First-principles data

PBEsol ΔSCF on r²SCAN geometries run on wurtzite AlN [P63mc], S on N's site next to Si on Al's site, charge 0, atom: Si with 3 N at 1.81 to 1.82 Å, 2 Al at 2.41 to 2.42 Å and 1 S at 2.50 Å, part of the defect (remark: such values missed their lab check; the frozen core may make Si's shifts 10 to 20% too large) finished: ΔE_B(Si 2p) relative to Si_Al (q = +1) = -2.25 eV
DFT-r2SCAN run on inverse spinel zinc orthostannate [P4122], N_i center finished: d_NN(N–O) at q = +3 = 1.27 Å, d_NN(N–O) at q = +2 = 1.33 Å, d_NN(N–O) at q = +1 = 1.23 Å, d_NN(N–O) at q = 0 = 1.33 Å, d_NN(N–O) at q = -1 = 1.46 Å
PBEsol on HSE06 geometries run on 4H-silicon carbide [P63mc], B_Si-Ge_Si associate, 4H polytype, charge 0, spin 1/2, on the hexagonal site of Si and the hexagonal site of Si, about C1 symmetry, nucleus: Si with 4 C at 1.86 to 1.89 Å, 1.86 Å from the atom with the most spin, the lower in isotropic coupling's size of 2 such (remark: the isotropic part lacks core polarization) finished: isotropic hyperfine constant a(²⁹Si) = 16.8 MHz, anisotropic part b of the silicon-29 hyperfine interaction (where A∥ = a + 2b) = 0.09 MHz
HSE06 on r²SCAN geometries run on amorphous In-Ga-Zn-O (In:Ga:Zn = 1:4:1), Ga atom (bonded to 4 O; 3.08 Å from the defect) at an O vacancy with one H 2.0 Å away (charge -1; as H on metal; the missing O was bonded to 1 In and 2 Ga; the metals nearest to the vacant site are Ga at 1.5 Å, In at 1.6 Å, Ga at 2.3 Å, Ga at 3.3 Å and Zn at 3.6 Å) (remark: such values missed their lab check; a learned potential made the glass; metals trap two of the electrons, and in HSE06 such forms are almost never as stable as charge +1) finished: ⁷¹Ga quadrupolar coupling constant C_Q = 20.4 MHz
LAK on r²SCAN geometries run on amorphous In-Ga-Zn-O (In:Ga:Zn = 3:1:1), O atom (bonded to 2 In and 1 Ga at 1.80 to 2.09 Å), pristine, quenched model 5 (remark: such values missed their lab check; a learned potential made the glass) finished: ¹⁷O NMR quadrupolar coupling parameter C_Q = 4.14 MHz
DFT-r2SCAN run on C_i defect near the interface of nitrided SiO2 on the (11-20) face of 4H-SiC, 0.9 Å into the 4H-SiC from interface 2, bonded to 1 O at charge +2, bonded to 1 N + 3 Si at charge -2, Fermi level at the VBM of 4H-SiC, against graphite (remark: one site in one model; not converged with the cell's size; its depth differs with its charge; not checked against measurements) finished: ΔE_f, charge state +2 = 4.48 eV
LC-ωPBE-D3(BJ)/SMD//B3LYP-D4 run on the aqueous reaction H2O + In(OH)2(NHInF2(H2O))(H2O) → In(OH)2(NH2)(H2O) + InF2(OH)(H2O), undissociated molecules at 1 mol/L in pure water, no explicit solvent (remark: checked against only a few measurements) finished: Gibbs free energy change for the reaction at 25 °C = 14.4 kJ mol⁻¹
DFT-HSE06 run on substitutional defect Sb_Se in an unsupported 1T-ZrSe2 sheet one monolayer thick (remark: such values missed their lab check) finished: acceptor ionization energy (-/0) = 0.62 eV, (-/0) level's depth below the conduction band minimum = 0.58 eV, ε(0/-1) − E_vac = -5.55 eV